BaPtSi3 (I4mm) by DFT (r2SCAN) => lowest optical-branch frequency at the BZ center (negative for an imaginary mode) 117.3 cm⁻¹